{"compound": "RhCdGe₃", "space_group": "#107", "method": "PET-OMat-S (machine-learned potential)", "ΔHf [eV/atom]": -0.06}
{"compound": "ordered Hf₀.₅Zr₀.₅O₂", "space_group": "#14", "method": "GGA-PBEsol", "ΔHf [eV/atom]": -3.54}
{"compound": "SnTi₂PbO₆", "space_group": "#123", "method": "WC", "remark": "doubtful: it includes the strain energy of another functional's geometry", "ΔHf [eV/atom]": -2.52}
{"compound": "InS", "space_group": "P-6m2", "method": "rev-vdW-DF2", "remark": "doubtful: it includes the strain energy of another functional's geometry", "ΔHf [eV/atom]": -0.60, "measured": "InS (Pnnm): formation enthalpy = -33 kcal/mol (298 K)"}
{"compound": "In₂Ca₂O₅", "space_group": "#46", "method": "SevenNet-l3i5 (machine-learned potential)", "ΔHf [eV/atom]": -2.13}
{"compound": "Cs2AuSbI6", "space_group": "P4/mmm", "method": "r²SCAN", "ΔHf [eV/atom]": -0.99}
{"compound": "ordered Sn₀.₅Si₀.₅O₂", "space_group": "#46", "method": "GGA-PBEsol", "ΔHf [eV/atom]": -2.05}
{"compound": "NiPt₂Fe", "space_group": "#65", "method": "GGA-PBE", "remark": "doubtful: it includes the strain energy of another functional's geometry", "ΔHf [eV/atom]": -0.17}
{"compound": "Na2MnFeF6", "space_group": "C2/m", "method": "GGA-PBEsol", "remark": "not the ground state; doubtful: it includes the strain energy of another functional's geometry", "ΔHf [eV/atom]": -2.43}
{"compound": "NaH₂N", "space_group": "#82", "method": "r²SCAN", "remark": "doubtful: it includes the strain energy of another functional's geometry", "ΔHf [eV/atom]": -0.44, "measured": "NaH2N (Fddd): formation enthalpy = -123.8 kJ/mol, or -0.3208 eV/atom (298.15 K)"}
{"compound": "ordered Cs₃Cd₀.₅Zn₀.₅Br₅", "space_group": "#121", "method": "PET-OMAD-S (machine-learned potential)", "ΔHf [eV/atom]": -1.63}
{"compound": "nickel monoarsenide (NiAs)", "space_group": "#194", "system": "started as wurtzite", "method": "GGA-PBE", "ΔHf [eV/atom]": -0.03, "measured": "NiAs (hexagonal, P63/mmc): formation enthalpy = -72 kJ/mol (298 K)"}
{"compound": "CoTm₂B₂", "space_group": "#62", "method": "GGA-PBE", "ΔHf [eV/atom]": -0.21}
{"compound": "Ag2ClBr", "space_group": "P3m1", "method": "PET-OMat-S (machine-learned potential)", "ΔHf [eV/atom]": -0.53}
{"compound": "In₈AgAu", "space_group": "#21", "method": "GGA-PBE", "ΔHf [eV/atom]": -0.06}
{"compound": "In₃SbSeTe₅", "space_group": "#8", "method": "DFT-LDA", "remark": "doubtful: it includes the strain energy of another functional's geometry", "ΔHf [eV/atom]": -0.19}
{"compound": "Ta₃HfSi₄", "space_group": "#25", "method": "DFT-LDA", "remark": "doubtful: it includes the strain energy of another functional's geometry", "ΔHf [eV/atom]": -0.34}
{"compound": "ordered ScGa₀.₅Al₀.₅O₃", "space_group": "#146", "method": "GGA-PBE", "ΔHf [eV/atom]": -2.98}
{"compound": "bismuth scandium oxide (BiScO₃)", "space_group": "#161", "method": "GGA-PBE", "ΔHf [eV/atom]": -2.35}
{"compound": "GeZrO₃", "space_group": "#38", "method": "SevenNet-0 (machine-learned potential)", "ΔHf [eV/atom]": -2.34}
{"compound": "Pb₃CGe₂", "space_group": "#8", "method": "GGA-PBE", "remark": "doubtful: it includes the strain energy of another functional's geometry", "ΔHf [eV/atom]": 0.74}
{"compound": "Fe6AlBiN2", "space_group": "Fm-3m", "method": "GGA-PBEsol", "ΔHf [eV/atom]": -0.06}
{"compound": "Mn2AsCl", "space_group": "P3m1", "method": "MACE-MPA-0 (machine-learned potential)", "remark": "not the ground state", "ΔHf [eV/atom]": -0.15}
{"compound": "ZnSe", "space_group": "Fm-3m", "method": "GGA-PBE", "ΔHf [eV/atom]": -0.40, "measured": "ZnSe (α, F-43m): formation enthalpy = -164.5 kJ/mol (298.15 K, vapour pressure)"}